First-principles data

Compound & System & Theory & Remark & Ea relative to separately adsorbed reactants [eV] \\
\hline
the reaction CH3OH* + F* → CH3O* + HF* on Ir(211) precovered with 12.8 F per nm² & 1.09 nm² cell & r²SCAN+rVV10//rev-vdW-DF2 & the same calculation in rev-vdW-DF2 missed its lab check on clean surfaces' barriers; the layer rearranges into a higher form than its reference, and a lower one may exist & 0.01 \\